K2TiTeO6 (Fm-3m) / PBEsol / refractive index at 193 nm: 1.810 / k (193 nm): 0.372 / directionally averaged long-wavelength refractive index: 2.335 / optical birefringence (extraordinary minus ordinary): 0.000
AlSb2O4Br (P4/mmm) / PBEsol / refractive index at 193 nm: 1.447 / k (193 nm): 1.927 / directionally averaged long-wavelength refractive index: 2.552
InSb2O4Br (P4/mmm) / PBEsol / refractive index at 193 nm: 1.398 / k (193 nm): 1.900 / directionally averaged long-wavelength refractive index: 2.595
KPS2 (P-3m1) / PBEsol / refractive index at 193 nm: 0.708 / k (193 nm): 1.685 / directionally averaged long-wavelength refractive index: 3.493
potassium aurate(III) (C2/m) / r²SCAN (remark: doubtful: two programs disagree under PBEsol) / refractive index at 193 nm: 1.913
PtAl (P4/nmm) / PBEsol (remark: doubtful: two programs disagree under PBEsol) / refractive index at 193 nm: 1.966